Calculated properties

1. Mg<sub>2</sub>Sc<sub>3</sub>Ag (space group P4/mmm), Li substitutional on Ag, doped with 11.1% lithium: r²SCAN+rVV10 density of states N(E) averaged over approximately E<sub>F</sub> ± 0.4 eV 0.935 states/eV per atom
2. La<sub>4</sub>PoTe<sub>3</sub> (space group Pm-3m): vdW-DF2 density of states N(E) averaged over approximately E<sub>F</sub> ± 0.4 eV 1.029 states/eV per atom
3. Hf<sub>2</sub>CSe (space group P6<sub>3</sub>/mmc), neutral antisite Se on the C sublattice, 32 atoms per supercell: AM05 density of states N(E) averaged over approximately E<sub>F</sub> ± 0.4 eV 0.291 states/eV per atom
4. La2Ir2Ni (space group C2/m), neutral H interstitial, 30-atom cell: HSE06 density of states N(E) averaged over approximately E<sub>F</sub> ± 0.4 eV 0.405 states/eV per atom